compound; symmetry; case; functional; remark; result; measured
trigonal Sc2Ge2Se2S3; P3m1, No. 156; -; SCAN; -; conduction-band effective mass 0.37 mₑ; -
rhombohedral MgGeSi2O6; R3, No. 146; -; LDA; -; hole effective mass (harmonic mean over directions) 1.173 mₑ; -
zinc-blende MgSe; -; (110) surface, 10.5 Å film; PBE+D3(BJ); -; electron affinity 3.46 eV; -
SnBiSbTe4; C2/m; -; PBEsol; -; volume per atom 31.2 Å^3/atom; -
orthorhombic ordered Ge0.5Si0.5O2; Pmn2_1, No. 31; -; PBEsol; doubtful: it includes the strain energy of another functional's geometry; ΔHf -2.25 eV per atom; -
ZnCdO2; P4/mmm; (110) surface, 4.5 Å film; LDA+U; -; E_vac − EF 5.00 eV; -
InGa3Al2P2As4; Pm; -; PBEsol; -; "density 4.501 g/cm3; average nearest-neighbor distance ⟨dNN⟩ 2.411 Å; unit-cell edge length a 6.945 Å; unit cell dimension b 4.008 Å; c-axis length 9.804 Å; lattice parameter β (conventional cell) 90.11 degrees"; -
Au5CuSn6; P-3m1; (10-10) surface, 7.5 Å film; PBE+D3(BJ); doubtful; electronic density of states near the Fermi level (within about 0.2 eV) 0.565 states/eV per atom; -
trigonal ordered In0.5Ga0.5N; P3m1, No. 156; O-for-N substitution (next to 1 Ga and 3 In), under +1% of biaxial strain in the (0001) plane (on the ordered crystal's own axes), 1 in 18; MACE-MPA-0+D3(BJ) (machine-learned potential); -; substitution energy E_sub -2.73 eV; -
fcc Ti; -; (001) surface, 8.2 Å film; LDA; -; E_vac − EF 4.09 eV; Ti (phase not stated): work function 4.53 eV (thermionic)
CuSi2P3; P3m1; Se substituting for P (next to 4 Si), 1 in 12; PBEsol; -; electronic density of states near the Fermi level (within about 0.4 eV) 0.384 states/eV per atom; -
rhombohedral Hf2Ti2NbN5; R3m, No. 160; Ta-for-Nb substitution, 1 in 4; r2SCAN; -; electronic density of states near the Fermi level (within about 0.4 eV) 0.369 states/eV per atom; -